monoclinic ZrO₂, Ga_Zr, spin state with total moment 2 μB for defect charge +1 and 1 μB for defect charge 0, metastable form of the defect at charge 0
functional: DD-r²SCAN
remark: the same atoms are lower as another defect
mass-weighted atomic displacement between the relaxed +1 and 0 charge states: 3.86 amu^½ Å
maximum atomic displacement between charge states +1 and 0: 0.38 angstrom

amorphous In-Ga-Zn-O (In:Ga:Zn = 1:4:1), O atom (bonded to 3 Ga; 3.43 Å from the defect) at interstitial H (charge +1; as a hydroxyl; nearest metals Ga at 2.4 Å, Ga at 2.4 Å, Ga at 2.8 Å, Zn at 2.9 Å and Ga at 3.0 Å)
functional: LAK on r²SCAN geometries
remark: such values missed their lab check; a learned potential made the glass
C_Q (e²qQ/h) of ¹⁷O: 2.58 MHz

α-GaN, Mn_Ga–Cd_Ga, net charge 0, electron spin 3/2, roughly Cs local symmetry
functional: DD-PBE0 on HSE06 geometries
sum of Cd atomic spin populations: 0.00 electrons
sum of Ga atomic spin populations: 0.10 electrons
sum of Mn atomic spin populations: 2.97 electrons
sum of N atomic spin populations: -0.08 electrons

RC for the gas-phase protolysis MoO₂F₂ + CH₃CH(CH₃)OH → MoO₂(CH₃CH(CH₃)O)F + HF, spin-zero state
functional: ωB97X-D3(BJ)
Mo-F bond length (bond that breaks during the reaction): 1.90 angstrom
Mayer bond order of the reaction's scissile Mo–F bond: 0.71
H-O bond length (bond that breaks during the reaction): 0.97 angstrom
Mayer bond order of the reaction's scissile H–O bond: 0.93
d(Mo–O) for the bond formed by the reaction: 2.25 angstrom
Mayer bond order of the Mo–O bond formed in the reaction: 0.32

4H-SiC, V_C–P_C, 4H polytype, -1 charge state, C1 symmetry
functional: HSE06 at r²SCAN's lattice
remark: the structure may be metastable in r2SCAN
interatomic distance d_P–Si from the defect P, averaged over 3 adjacent Si atoms: 2.162 angstrom

Ga-Zn-O in the amorphous phase (Ga:Zn at. ratio 5:1), Ga atom (bonded to 5 O at 1.85 to 2.07 Å) (the higher in coupling of 2 such), defect-free, melt-quenched sample 6
functional: r2SCAN
remark: such values missed their lab check; a learned potential made the glass; the sign means little, as η is near 1
⁷¹Ga quadrupolar coupling constant C_Q: 7.6 MHz
electric field gradient asymmetry parameter: 0.90

the reaction SiCl3OC(CH3)(CHC(CH3)(O))* → acac* + SiCl3* on Ni/Si-terminated NiSi(010) (axes b < a < c), acac: acetylacetonate
functional: harmonic transition-state theory on optB88-vdW//rev-vdW-DF2
remark: the same calculation in rev-vdW-DF2 missed its lab check on barriers; the path may rise further; only an estimate, as no saddle converged
log₁₀(k_−1/s⁻¹), reverse step, per site with θ = 1 for each reacting adsorbate, T = 300 °C: -0.4
log10 of the reactive sticking probability at 300 °C: 0.0

diamond cubic Si (space group Fd-3m), In on Si's site next to Se on Si's site, charge 0, spin 1/2, about C3v symmetry, nucleus: Si with 4 Si at 2.35 to 2.36 Å, 3.86 Å from the atom with the most spin, mean of 3 alike
functional: DD-PBE0 on HSE06 geometries
remark: probably depends on the cell's size
net unpaired spin inside the atomic Voronoi polyhedron: 0.009 electrons

gaseous GaCl2(hmds)⁻, doublet, anion of: (bis(trimethylsilyl)amido)dichlorogallium
functional: ωB97X-D3(BJ)
Hirshfeld charge q(Ga): 0.24 e
minimum Hirshfeld charge on a single Cl atom: -0.35 e
maximum Cl partial atomic charge (Hirshfeld): -0.33 e
q_Hirsh(N(SiMe₃)₂): -0.57 e
Hirshfeld ρs(Ga): 0.65
lowest Hirshfeld atomic spin density among the Cl atoms: 0.09

α-Al2O3 (space group R-3c), Ge on Al's site next to Mg on Al's site, charge +1, spin 1/2, about C1 symmetry, nucleus: Al with 6 O at 1.79 to 2.22 Å, 2.22 Å from the atom with the most spin
functional: r²SCAN on HSE06 geometries
remark: HSE06, which gave the structure, may spread the hole too far; the isotropic part lacks core polarization
a_iso(²⁷Al): -14.2 MHz
²⁷Al anisotropic hyperfine constant b (A∥ = a + 2b): 0.89 MHz

a single Al adatom at a close-packed step of Ta(110)
functional: transition-state theory on PBEsol
remark: the same calculation in r2SCAN+rVV10 missed its lab check on barriers
interlayer mass-transport rate per path, hopping mechanism, downward, at 25 °C: 0.0021 s⁻¹
interlayer mass-transport rate per path, hopping mechanism, downward, at 100 °C: 2.6 s⁻¹
interlayer mass-transport rate per path, hopping mechanism, downward, at 250 °C: 8800 s⁻¹
interlayer mass-transport rate per path, hopping mechanism, downward, at 400 °C: 800000 s⁻¹

SiO₂(101) (α-cristobalite, single SiOH: 4.9 nm⁻²), Cl atom (in ClGa; bonded to Ga; accepting an H bond from O) of the adsorbed product of the step O-GaCl2* + H → O-GaCl* + HCl (earlier: GaCl3 monomer binds at O-H and loses Cl as HCl), surface concentration Γ = 0.61 nm⁻²
functional: r²SCAN on r²SCAN+rVV10 geometries
remark: the product may have lower forms
initial-state Bader charge of Cl (no core hole): -0.59 e
Bader atomic charge q(Cl) in the core-hole final state, hole charge counted: 0.10 e
adsorbate's uptake of Bader electrons in response to core ionisation (overstates the charge transfer): 0.20